Simulation summary

## ScGe2SbS5, two-dimensional crystal, -1% biaxial strain in its plane
PBE results
remark: doubtful
ionization potential (IP): 6.3 eV

## GeSb2Se4, sheet, -0.75% biaxial strain in its plane
LDA results
remark: doubtful
ionization potential (IP): 4.8 eV

## CdO, sheet, -2.4% biaxial strain in its plane
HSE06 results
ionization potential (IP): 4.5 eV

## ZrSSe, sheet
PBE results
ionization potential (IP): 5.9 eV